1. ferric antimonate (I41md, tetragonal): DFT (r2SCAN) bulk modulus 204 GPa, shear modulus 101 GPa, Young's modulus 261 GPa
2. Ca3Mo2O7 (Cmc21, orthorhombic): DFT (r2SCAN) bulk modulus 157 GPa, shear modulus 67 GPa, Young's modulus 177 GPa
3. AsPSnZn (I212121, orthorhombic): DFT (r2SCAN) bulk modulus 68 GPa, shear modulus 39 GPa, Young's modulus 98.9 GPa
4. Bi4Mn3O12Sc (C2, monoclinic): DFT (r2SCAN) bulk modulus 99 GPa, shear modulus 59 GPa, Young's modulus 148 GPa